Within LAK on r²SCAN geometries, an O atom (bonded to 2 In and 2 Zn; 2.10 Å from the defect) at interstitial H (charge +1; as a hydroxyl; nearest metals Zn at 2.2 Å, Zn at 2.3 Å, In at 2.7 Å, In at 2.8 Å and Zn at 2.9 Å) in amorphous In-Zn oxide (In:Zn = 1:3) (remark: such values missed their lab check; a learned potential made the glass) is found to have a ¹⁷O quadrupole coupling C_Q (eQV_zz/h) of 3.04 MHz.
An O atom (bonded to 3 In and 1 Zn; 2.87 Å from the defect) at an O vacancy holding two H (charge +2; as one H on metal and a hydroxyl; the missing O was bonded to 2 In and 2 Zn; nearest metals Zn at 1.8 Å, In at 2.1 Å, In at 2.4 Å, Zn at 3.0 Å and Ga at 3.4 Å) in amorphous In-Ga-Zn-O (In:Ga:Zn = 1:1:2) was studied in DFT-r2SCAN (remark: such values missed their lab check; a learned potential made the glass), where its ¹⁷O quadrupole coupling C_Q (eQV_zz/h) equals 1.66 MHz and its EFG asymmetry parameter η equals 0.76.
An O atom (bonded to 1 In, 1 Ga and 1 Zn at 1.81 to 2.09 Å) in InGaZnO4 quenched into the amorphous state at 3 K ps⁻¹ (pristine, quenched model 5) was studied in LAK on r²SCAN geometries (remark: such values missed their lab check; a learned potential made the glass), where its ¹⁷O quadrupole coupling C_Q (eQV_zz/h) equals 4.66 MHz.
An O atom (bonded to 2 In and 2 Zn; 2.95 Å from the defect) at an O vacancy holding two H (charge +2; as one H on metal and a hydroxyl; the missing O was bonded to 1 In and 3 Zn; nearest metals Zn at 1.7 Å, Zn at 2.2 Å, Zn at 2.2 Å, In at 2.5 Å and Zn at 3.0 Å) in amorphous In-Ga-Zn-O (In:Ga:Zn = 2:1:3) was studied in LAK on r²SCAN geometries (remark: such values missed their lab check; a learned potential made the glass), where its ¹⁷O quadrupole coupling C_Q (eQV_zz/h) equals 4.81 MHz.
Within LAK on r²SCAN geometries, an O atom (bonded to 2 In and 1 Ga at 1.86 to 2.16 Å) in amorphous In-Ga-Zn-O (In:Ga:Zn = 3:1:1) (pristine, quenched model 2) (remark: such values missed their lab check; a learned potential made the glass) is found to have a ¹⁷O quadrupole coupling C_Q (eQV_zz/h) of 1.96 MHz.
An O atom (bonded to 2 In and 2 Zn at 1.99 to 2.15 Å) in amorphous In-Ga-Zn-O (In:Ga:Zn = 3:1:2) (pristine, quenched model 1) was studied in r²SCAN with semicore states (remark: such values missed their lab check; a learned potential made the glass), where its ¹⁷O quadrupole coupling C_Q (eQV_zz/h) equals 1.71 MHz.
An O atom (bonded to 1 In and 2 Ga; 2.83 Å from the defect) at an O vacancy holding one H (charge +1; as H on metal; the missing O was bonded to 3 Ga; nearest metals Ga at 1.8 Å, Ga at 2.2 Å, Ga at 2.3 Å, Ga at 2.8 Å and Ga at 3.4 Å) in amorphous InGaO_x (In/Ga = 1/5) was studied in DFT-r2SCAN (remark: such values missed their lab check; a learned potential made the glass; the sign means little, as η is near 1), where its ¹⁷O quadrupole coupling C_Q (eQV_zz/h) equals 5.67 MHz and its EFG asymmetry parameter η equals 0.95.
An O atom (bonded to 4 Zn; 3.75 Å from the defect) at interstitial H (charge -1; as a hydroxyl; nearest metals Ga at 2.4 Å, Zn at 2.5 Å, Zn at 2.5 Å, Zn at 2.7 Å and Ga at 2.7 Å) in amorphous In-Ga-Zn oxide (In:Ga:Zn = 1:3:2) was studied in LAK on r²SCAN geometries (remark: such values missed their lab check; a learned potential made the glass; metals trap two of the electrons, and in HSE06 such forms are almost never as stable as charge +1; includes a lasting rearrangement of the glass), where its ¹⁷O quadrupole coupling C_Q (eQV_zz/h) equals 2.23 MHz.
An O atom (neighbours Ga at 1.83 Å (which has 4 O), Zn at 1.95 Å (4 O), In at 2.04 Å (6 O); 2.49 Å from the defect) at interstitial H (charge -1; as H on metal; nearest metals Zn at 1.6 Å, Zn at 1.7 Å, Zn at 2.9 Å, In at 2.9 Å and Ga at 3.0 Å) in amorphous In-Ga-Zn-O (In:Ga:Zn = 5:1:3) was studied in HSE06 on r²SCAN geometries (remark: such values missed their lab check; a learned potential made the glass; usually not the lowest form at this charge), where its ¹⁷O quadrupole coupling C_Q (eQV_zz/h) equals 5.95 MHz and its EFG asymmetry parameter η equals 0.60.
Within DFT-r2SCAN, an O atom (bonded to 2 In and 1 Ga at 1.85 to 2.16 Å) in amorphous In-Ga-Zn-O (In:Ga:Zn = 2:2:1) (pristine, quenched model 2) (remark: such values missed their lab check; a learned potential made the glass) is found to have a ¹⁷O quadrupole coupling C_Q (eQV_zz/h) of 4.46 MHz and an EFG asymmetry parameter η of 0.41.
Within HSE06 on r²SCAN geometries, an O atom (bonded to 3 Ga; 3.90 Å from the defect) at an O vacancy (charge +2; the missing O was bonded to 4 Ga; nearest metals Ga at 1.9 Å, Ga at 2.1 Å, Ga at 2.2 Å, Ga at 2.4 Å and Ga at 3.6 Å) in amorphous GaZnO_x (Ga/Zn = 5/1) (remark: such values missed their lab check; a learned potential made the glass) is found to have a ¹⁷O quadrupole coupling C_Q (eQV_zz/h) of 6.05 MHz.
An O atom (bonded to 1 Ga and 3 Zn; 2.84 Å from the defect) at an O vacancy (charge +2; the missing O was bonded to 1 In, 1 Ga and 2 Zn; nearest metals Ga at 2.0 Å, Zn at 2.1 Å, Zn at 2.6 Å, In at 2.7 Å and Zn at 3.2 Å) in amorphous In-Ga-Zn-O (In:Ga:Zn = 1:1:4) was studied in DFT-r2SCAN (remark: such values missed their lab check; a learned potential made the glass; includes a lasting rearrangement of the glass), where its ¹⁷O quadrupole coupling C_Q (eQV_zz/h) equals 3.56 MHz and its EFG asymmetry parameter η equals 0.36.